| crystal | space group | functional | result |
|---|---|---|---|
| PdGa5 | I4/mcm | r2SCAN | per-axis rms displacement of Pd atoms from equilibrium at 298 K 0.087 Å; per-axis rms displacement of Ga atoms from equilibrium at 298 K 0.123 Å |
| Lu2ZnO4 | C2/m | r2SCAN | per-axis rms displacement of Lu atoms from equilibrium at 298 K 0.065 Å; per-axis rms displacement of Zn atoms from equilibrium at 298 K 0.101 Å; per-axis rms displacement of O atoms from equilibrium at 298 K 0.077 Å |
| UVSe3 | Pnma | r2SCAN | per-axis rms displacement of U atoms from equilibrium at 298 K 0.094 Å; per-axis rms displacement of V atoms from equilibrium at 298 K 0.089 Å; per-axis rms displacement of Se atoms from equilibrium at 298 K 0.091 Å |
| Al8C3N4 | R-3m | r2SCAN | per-axis rms displacement of Al atoms from equilibrium at 298 K 0.061 Å; per-axis rms displacement of C atoms from equilibrium at 298 K 0.061 Å; per-axis rms displacement of N atoms from equilibrium at 298 K 0.061 Å |
| CrO(PO4) | Pnma | r2SCAN+U | per-axis rms displacement of Cr atoms from equilibrium at 298 K 0.083 Å; per-axis rms displacement of P atoms from equilibrium at 298 K 0.079 Å; per-axis rms displacement of O atoms from equilibrium at 298 K 0.111 Å |
| stillwellite-type LaGeBO5 | P31 | r2SCAN | per-axis rms displacement of La atoms from equilibrium at 298 K 0.072 Å; per-axis rms displacement of Ge atoms from equilibrium at 298 K 0.064 Å; per-axis rms displacement of B atoms from equilibrium at 298 K 0.070 Å; per-axis rms displacement of O atoms from equilibrium at 298 K 0.092 Å |
| NaTm(SO4)2 | P21/m | r2SCAN | per-axis rms displacement of Na atoms from equilibrium at 298 K 0.145 Å; per-axis rms displacement of Tm atoms from equilibrium at 298 K 0.085 Å; per-axis rms displacement of S atoms from equilibrium at 298 K 0.087 Å; per-axis rms displacement of O atoms from equilibrium at 298 K 0.115 Å |
| Al2SbO6 | P42/mnm | r2SCAN | per-axis rms displacement of Al atoms from equilibrium at 298 K 0.063 Å; per-axis rms displacement of Sb atoms from equilibrium at 298 K 0.054 Å; per-axis rms displacement of O atoms from equilibrium at 298 K 0.066 Å |
| PbCl2-type CaF2 | - | r2SCAN | per-axis rms displacement of Ca atoms from equilibrium at 298 K 0.087 Å; per-axis rms displacement of F atoms from equilibrium at 298 K 0.102 Å |
| Fe(SeO3)F | P21/c | r2SCAN+U | per-axis rms displacement of Fe atoms from equilibrium at 298 K 0.082 Å; per-axis rms displacement of Se atoms from equilibrium at 298 K 0.084 Å; per-axis rms displacement of O atoms from equilibrium at 298 K 0.105 Å; per-axis rms displacement of F atoms from equilibrium at 298 K 0.101 Å |
| Ta2MoO6 | P-31m | r2SCAN+U | per-axis rms displacement of Ta atoms from equilibrium at 298 K 0.060 Å; per-axis rms displacement of Mo atoms from equilibrium at 298 K 0.055 Å; per-axis rms displacement of O atoms from equilibrium at 298 K 0.072 Å |
| PdPtF6 | P21/c | r2SCAN | per-axis rms displacement of Pd atoms from equilibrium at 298 K 0.095 Å; per-axis rms displacement of Pt atoms from equilibrium at 298 K 0.088 Å; per-axis rms displacement of F atoms from equilibrium at 298 K 0.126 Å |
| Fe2SeS | P4mm | r2SCAN+rVV10 | per-axis rms displacement of Fe atoms from equilibrium at 298 K 0.111 Å; per-axis rms displacement of Se atoms from equilibrium at 298 K 0.112 Å; per-axis rms displacement of S atoms from equilibrium at 298 K 0.111 Å |
| BiSiTe3 | R-3 | r2SCAN+rVV10 | per-axis rms displacement of Bi atoms from equilibrium at 298 K 0.140 Å; per-axis rms displacement of Si atoms from equilibrium at 298 K 0.125 Å; per-axis rms displacement of Te atoms from equilibrium at 298 K 0.133 Å |
| Sr3CaSe4 | Cmmm | r2SCAN+rVV10 | per-axis rms displacement of Sr atoms from equilibrium at 298 K 0.094 Å; per-axis rms displacement of Ca atoms from equilibrium at 298 K 0.102 Å; per-axis rms displacement of Se atoms from equilibrium at 298 K 0.094 Å |
| Ag2HgGeTe3Se | Cm | r2SCAN+rVV10 | per-axis rms displacement of Ag atoms from equilibrium at 298 K 0.214 Å; per-axis rms displacement of Hg atoms from equilibrium at 298 K 0.211 Å; per-axis rms displacement of Ge atoms from equilibrium at 298 K 0.130 Å; per-axis rms displacement of Te atoms from equilibrium at 298 K 0.157 Å; per-axis rms displacement of Se atoms from equilibrium at 298 K 0.150 Å |
| Heusler Co2ZrAl | - | r2SCAN | per-axis rms displacement of Co atoms from equilibrium at 298 K 0.068 Å; per-axis rms displacement of Zr atoms from equilibrium at 298 K 0.058 Å; per-axis rms displacement of Al atoms from equilibrium at 298 K 0.069 Å |
| KSmSe2 | R-3m | r2SCAN+rVV10 | per-axis rms displacement of K atoms from equilibrium at 298 K 0.126 Å; per-axis rms displacement of Sm atoms from equilibrium at 298 K 0.093 Å; per-axis rms displacement of Se atoms from equilibrium at 298 K 0.097 Å |
| ZnGeSe2 | P3m1 | r2SCAN+rVV10 | per-axis rms displacement of Zn atoms from equilibrium at 298 K 0.114 Å; per-axis rms displacement of Ge atoms from equilibrium at 298 K 0.119 Å; per-axis rms displacement of Se atoms from equilibrium at 298 K 0.104 Å |
| Ba2Sb2O7 | Imma | r2SCAN | per-axis rms displacement of Ba atoms from equilibrium at 298 K 0.092 Å; per-axis rms displacement of Sb atoms from equilibrium at 298 K 0.055 Å; per-axis rms displacement of O atoms from equilibrium at 298 K 0.084 Å |
| SrBr2 | Pnma | r2SCAN+rVV10 | per-axis rms displacement of Sr atoms from equilibrium at 298 K 0.131 Å; per-axis rms displacement of Br atoms from equilibrium at 298 K 0.138 Å |
| black dioptase (CuSiO3) | R-3 | r2SCAN | per-axis rms displacement of Cu atoms from equilibrium at 298 K 0.082 Å; per-axis rms displacement of Si atoms from equilibrium at 298 K 0.073 Å; per-axis rms displacement of O atoms from equilibrium at 298 K 0.094 Å |
| TlAs2O6 | P-31m | r2SCAN | per-axis rms displacement of Tl atoms from equilibrium at 298 K 0.116 Å; per-axis rms displacement of As atoms from equilibrium at 298 K 0.067 Å; per-axis rms displacement of O atoms from equilibrium at 298 K 0.081 Å |
| Sr2AlRuO6 | Fm-3m | r2SCAN | per-axis rms displacement of Sr atoms from equilibrium at 298 K 0.073 Å; per-axis rms displacement of Al atoms from equilibrium at 298 K 0.058 Å; per-axis rms displacement of Ru atoms from equilibrium at 298 K 0.047 Å; per-axis rms displacement of O atoms from equilibrium at 298 K 0.083 Å |